Computed values

Task: estimate the HSE06+SOC result for YAsTe (space group Pnma).
Answer: S_undoped(300 K) with DOS scattering -97 μV K⁻¹, S_undoped(600 K) with DOS scattering -93 μV K⁻¹ and S_undoped(900 K) with DOS scattering -91 μV K⁻¹

Task: estimate the r2SCAN+SOC result for holes in Cu2HgSnSeS3 (space group Cm) (remark: The undoped crystal's own electrons and holes change the coefficient by 10 μV/K or more up to 10¹⁹ per cm³ at 300 K, up to 10²⁰ at 600 K and up to 10²⁰ at 900 K, and the second set's often at heavier doping and lower temperature too. Those values, of which some even have their sign reversed, hang on the gap, and on giving electrons and holes the same relaxation time. r2SCAN usually makes a gap too narrow. HSE06 gives these bands a gap of 0.62 eV).
Answer: Seebeck coefficient at 300 K and a carrier concentration of 1e+18 cm⁻³ -50 μV K⁻¹, Seebeck coefficient at 300 K and a carrier concentration of 1e+19 cm⁻³ 172 μV K⁻¹, Seebeck coefficient at 300 K and a carrier concentration of 1e+20 cm⁻³ 200 μV K⁻¹ and Seebeck coefficient at 300 K and a carrier concentration of 1e+21 cm⁻³ 68 μV K⁻¹

Task: estimate the DFT-r2SCAN result for defect chalcopyrite mercury gallium sulfide.
Answer: position of the strongest Raman peak 216 cm-1, percent of the area under the Raman spectrum due to the strongest band 49, differential Raman cross section per unit volume of the strongest line 1700 ×10⁻⁹ per cm per sr, summed Raman efficiency ΣS_i (all peaks) 3400 ×10⁻⁹ per cm per sr and mean optical dielectric constant 6.06

Q: What does r2SCAN+rVV10 give for silver(II) hexafluoroantimonate (space group P-1)?
A: The mean on-site interatomic force constant (IFC) for Ag is 199 N/m, the mean on-site interatomic force constant (IFC) for Sb is 779 N/m and the mean on-site interatomic force constant (IFC) for F is 163 N/m.

Task: estimate the DFT-r2SCAN result for AlAgLa2S5 (space group Cmc2_1).
Answer: average LO phonon energy 32 meV

Q: What does r2SCAN+SOC give for holes in Rb2O2H2SeCl4 (space group Cmc21)?
A: The Seebeck coefficient at 600 K and a carrier concentration of 1e+18 cm⁻³ is 709 μV K⁻¹, the Seebeck coefficient at 600 K and a carrier concentration of 1e+19 cm⁻³ is 511 μV K⁻¹, the Seebeck coefficient at 600 K and a carrier concentration of 1e+20 cm⁻³ is 315 μV K⁻¹ and the Seebeck coefficient at 600 K and a carrier concentration of 1e+21 cm⁻³ is 130 μV K⁻¹.

Task: estimate the DFT-r2SCAN result for PtZnCuO4 (space group Imma) (remark: without LO-TO splitting).
Answer: highest Γ-point phonon frequency 642 cm-1

Task: estimate the DFT-r2SCAN result for Au7P10I (space group P-31m) (at 600 K).
Answer: cubic anharmonic force as a percentage of the harmonic force at classical thermal displacements 23, percentage contribution of four-phonon processes to the scattering of heat-carrying phonons 36 and percentage of lattice thermal conductivity from wave-like tunnelling 10

Task: estimate the r2SCAN+SOC result for p-type carriers in BiYO4 (space group P2/c) (remark: The undoped crystal's own electrons and holes change the coefficient by 10 μV/K or more up to 10¹⁸ per cm³ at 900 K, and the second set's often at heavier doping and lower temperature too. Those values hang on the gap, and on giving electrons and holes the same relaxation time. r2SCAN usually makes a gap too narrow. HSE06 gives these bands a gap of 2.20 eV).
Answer: Seebeck coefficient at 300 K and a carrier concentration of 1e+18 cm⁻³ 660 μV K⁻¹, Seebeck coefficient at 300 K and a carrier concentration of 1e+19 cm⁻³ 462 μV K⁻¹, Seebeck coefficient at 300 K and a carrier concentration of 1e+20 cm⁻³ 268 μV K⁻¹ and Seebeck coefficient at 300 K and a carrier concentration of 1e+21 cm⁻³ 100 μV K⁻¹

Q: What does r2SCAN+SOC give for holes in La4SiO8 (space group Pnma)?
A: The Seebeck coefficient at 300 K and a carrier concentration of 1e+18 cm⁻³ is 702 μV K⁻¹, the Seebeck coefficient at 300 K and a carrier concentration of 1e+19 cm⁻³ is 504 μV K⁻¹, the Seebeck coefficient at 300 K and a carrier concentration of 1e+20 cm⁻³ is 306 μV K⁻¹ and the Seebeck coefficient at 300 K and a carrier concentration of 1e+21 cm⁻³ is 116 μV K⁻¹.

Task: estimate the HSE06+SOC result for conduction-band electrons in germanium (space group P4_32_12).
Answer: Seebeck coefficient at 600 K and a carrier concentration of 1e+18 cm⁻³ -454 μV K⁻¹, Seebeck coefficient at 600 K and a carrier concentration of 1e+19 cm⁻³ -267 μV K⁻¹, Seebeck coefficient at 600 K and a carrier concentration of 1e+20 cm⁻³ -149 μV K⁻¹ and Seebeck coefficient at 600 K and a carrier concentration of 1e+21 cm⁻³ -98 μV K⁻¹

Task: estimate the r2SCAN+SOC result for conduction-band electrons in strontium hydride chloride (space group P4/nmm).
Answer: Seebeck coefficient at 600 K and a carrier concentration of 1e+18 cm⁻³ -509 μV K⁻¹, Seebeck coefficient at 600 K and a carrier concentration of 1e+19 cm⁻³ -313 μV K⁻¹ and Seebeck coefficient at 600 K and a carrier concentration of 1e+20 cm⁻³ -135 μV K⁻¹

Task: estimate the r2SCAN+U result for Fe2YBaO5 (space group Pmma).
Answer: convex hull distance ΔE_hull 19 meV atom⁻¹ and density ρ 5.91 g/cc

Task: estimate the r2SCAN+rVV10 result for CuC5O2N2H3Br (space group Pmc2_1) (remark: has imaginary modes; without LO-TO splitting).
Answer: highest Γ-point phonon frequency 3372 cm-1

Q: What does DFT-r2SCAN give for CoSn-type iron monostannide?
A: The F_vib including zero-point energy at 50 K is 29 meV atom⁻¹, the F_vib including zero-point energy at 100 K is 25 meV atom⁻¹, the F_vib including zero-point energy at 200 K is 5 meV atom⁻¹, the F_vib including zero-point energy at 298 K is -26 meV atom⁻¹, the F_vib including zero-point energy at 600 K is -164 meV atom⁻¹ and the F_vib including zero-point energy at 1000 K is -406 meV atom⁻¹.

Task: estimate the r2SCAN+SOC result for p-type carriers in GaY3S6 (space group Cmc2_1).
Answer: Seebeck coefficient at 600 K and a carrier concentration of 1e+18 cm⁻³ 691 μV K⁻¹, Seebeck coefficient at 600 K and a carrier concentration of 1e+19 cm⁻³ 493 μV K⁻¹, Seebeck coefficient at 600 K and a carrier concentration of 1e+20 cm⁻³ 301 μV K⁻¹ and Seebeck coefficient at 600 K and a carrier concentration of 1e+21 cm⁻³ 144 μV K⁻¹